Computed values

formula & space group & system & method & wavenumber of the lowest-lying optical phonon at the Brillouin zone centre (negative if imaginary) [cm-1] \\
\hline
RbRhTe$_{2}$ & R$\bar{3}$m, No. 166 & - & DFT-HSE06 & 60.62 \\
ZnHgGe$_{2}$O$_{6}$ & R3, No. 146 & - & DFT-r2SCAN & 102.4 \\
Cs2Sr2PBi & P4mm & -1.5% biaxial strain in the (100) plane & DFT-PBEsol & 23.98 \\
Ti$_{2}$V$_{3}$Pd & R$\bar{3}$m, No. 166 & - & MACE-MPA-0 (machine-learned potential) & 112.9 \\
Sn$_{2}$PbSi$_{5}$ & P$\bar{4}$2m, No. 111 & ε_[001] = -0.75%, uniaxial & GFN1-xTB (tight binding) & 26.94 \\
Ti$_{3}$S$_{2}$Te$_{4}$ & P3m1, No. 156 & at 4 GPa & rVV10 & 30.45 \\
CaAgSeCl & R$\bar{3}$m, No. 166 & - & SevenNet-0+D3(BJ) (machine-learned potential) & 49.04 \\
calcite (CaCO$_{3}$) & - & - & DFT-PBEsol & 98.34 \\